Calculated properties

Compound & System & Method & Minimum W-Cu internuclear distance [angstrom] & QTAIM (Bader) atomic charge of the W solute [e] & Expansion normal to the boundary relative to the clean boundary [angstrom] \\
\hline
W at the Σ9 (221)[1-10] symmetric tilt grain boundary in fcc Cu & substituting for Cu, 2.61 solute atoms per nm² & DFT-r2SCAN & 2.53 & 0.57 & 0.09 \\